DFT results

[DFT-r2SCAN] LaAu2 (space group P6/mmm), (0001) surface, ending in La over 2 Au: E_vac − EF = 2.59 eV
[r²SCAN with HSE06 band edges] Ag25Bi3O18 (space group P-3): n-type Fermi-level limit below the conduction band edge = -0.14 eV
[r²SCAN with HSE06 band edges] Ca3SeS2 (space group P-3m1), selenium monovacancy (V_Se), growth conditions giving the lowest defect formation energy (remark: further charges may be stable): defect formation enthalpy with the Fermi energy at midgap = -0.67 eV
[r²SCAN with HSE06 band edges] MgAl2O4 (space group Cmcm), thulium substitutional on magnesium (Tm_Mg) (remark: further charges may be stable): ZPL for capture of a valence-band hole (initial charge state 0) = 6.76 eV, relaxation energy for hole capture in charge state 0 = 1.24 eV, mean phonon energy Eph for capture of a hole by the 0 charge state = 84 meV, lower limit on the Huang–Rhys factor for hole capture by a center of charge 0 = 14.7, classical barrier height Eb for nonradiative h⁺ capture at q = 0 = 6.13 eV, PL band maximum ħω_max for radiative capture of a VBM hole in charge state 0 = 5.52 eV
[DFT-r2SCAN] monoclinic La2Ti2O7 (100) surface, outermost layer TiO2, subsurface TiO: direction-averaged surface stress (tensile positive) = 1.3 N/m
[DFT-r2SCAN] BaTaS3 (space group P63/mmc), (11-20) surface, ending in half a plane of S over BaTaS: outward displacement of the outermost S atoms relative to the slab centre = -0.06 Å
[DFT-r2SCAN] Hf3GeO8 (101) surface (space group I-42m), outermost layer O, subsurface Hf, from the bulk band edges: conduction band minimum below the vacuum level = 1.69 eV
[DFT-r2SCAN] Y5Al2Sb (101) surface (space group I4/mcm), outermost layer Y, subsurface Al: E_vac − EF = 2.98 eV
[DFT-r2SCAN] scheelite-type AgTcO4 (112) surface (space group I41/a), outermost layer O, subsurface O, O and O, from the bulk band edges: conduction band minimum below the vacuum level = 5.60 eV
[DFT-r2SCAN] Sr3Zn3Al (001) surface (space group C2/m), outermost layer SrZn, subsurface Sr and, on the other side, outermost layer SrZn, subsurface SrZn, SrZn and Sr: mean surface energy γ = 0.62 J m-2, mean tensile surface stress τ (in-plane average) = 0.3 N/m
[r²SCAN with HSE06 band edges] ordered Mg0.25Zn0.75Se (space group P-43m), zinc-on-selenium antisite (Zn_Se): emission FWHM at 300 K for hole capture in charge state +1 = 0.42 eV
[DFT-r2SCAN] TbAl2 (space group Fd-3m), (111) surface, ending in Tb over Al and, on the other side, ending in 3 Al over Tb: mean surface energy γ = 1.40 J m-2, mean tensile surface stress τ (in-plane average) = 1.3 N/m
[r²SCAN with HSE06 band edges] beta-Ge3N4, Ce on Ge's site, in equilibrium with the phases into which the crystal would decompose: formation energy in the +3 charge state with the Fermi level at the valence band maximum = 1.61 eV, formation energy in the +1 charge state with the Fermi level at the valence band maximum = 2.10 eV, formation energy in the 0 charge state with the Fermi level at the valence band maximum = 2.65 eV, formation energy in the -1 charge state with the Fermi level at the valence band maximum = 5.92 eV, formation energy in the -2 charge state with the Fermi level at the valence band maximum = 10.27 eV
[r²SCAN on a learned potential's paths] wurtzite-stannite Cu2ZnSiS4, copper diffusing interstitially, ion charge: 1, path: the easiest that leads in all three directions: migration barrier Em for 3D percolation = 0.27 eV
[r²SCAN+rVV10 with HSE06 band edges] TlLaGeSe4 (space group Pbca), fluorine substitutional on selenium (F_Se), 8c site (0.03, 0.69, 0.0), most favorable growth conditions for this defect: defect formation enthalpy with the Fermi energy at midgap = 1.42 eV
[DFT-r2SCAN] Na2LiGaAs2 (130) surface (space group Cmce), outermost layer Na, subsurface As, Na, LiGa, As, Na and As: E_CBM − ESS (lowest unoccupied surface state) = 0.17 eV, direction-averaged surface stress (tensile positive) = 0.3 N/m